Computed values

When Rh5Sn3 (space group Cmmm, orthorhombic) (biaxially strained by -2.4% in the (001) plane) is calculated with GGA-PBEsol, the density of states within about 0.2 eV of the Fermi level is 0.602 states/eV per atom, the energy relative to the unstrained cell is 18.02 meV/atom and the mean in-plane stress, positive in tension is -7.803 GPa.